{"compound": "PrSBr", "space_group": "P2₁/c", "method": "r²SCAN+rVV10 shifted to the HSE06 gap", "remark": "4f levels left out", "E_onset (direct absorption, α = 1/μm) [eV]": 3.57, "calculated blueshift of the absorption onset from the bandgap [eV]": 0.07, "E_onset (direct absorption, α = 10/μm) [eV]": 4.18, "589 nm absorption coefficient due to k-conserving transitions [per μm]": 0.00, "ideal solar cell efficiency for a 0.5 μm thick absorber with direct absorption only [%]": 1.0}
{"compound": "Y₅ScSe₆", "space_group": "C2/m", "method": "DFT-r2SCAN", "remark": "metallic, and in good metals electrons carry most of the heat", "bulk/shear modulus ratio": 2.28, "longitudinal speed of sound [km s⁻¹]": 4.83, "shear sound velocity [km s⁻¹]": 2.54, "Debye sound velocity vD [km s⁻¹]": 2.84, "T_Debye [K]": 296, "minimal lattice thermal conductivity (k_min) [W m⁻¹ K⁻¹]": 0.68}
{"compound": "Sr₂LaGa₄", "space_group": "Immm", "method": "DFT-r2SCAN", "5d-projected electron count per La site in the occupied bands": 1.9, "normalized first moment of the occupied La 5d projected density of states about EF [eV]": -1.64, "4f-projected electron count per La site in the occupied bands": 0.1, "normalized first moment of the occupied La 4f projected density of states about EF [eV]": -1.24, "4s-projected electron count per Ga site in the occupied bands": 1.2, "normalized first moment of the occupied Ga 4s projected density of states about EF [eV]": -6.07}
{"compound": "Ca₂Mn₂O₅", "space_group": "Cm", "method": "r²SCAN+U", "first-neighbor distance r(Mn–O) [Å]": 1.87, "first-neighbor distance r(Ca–O) [Å]": 2.27}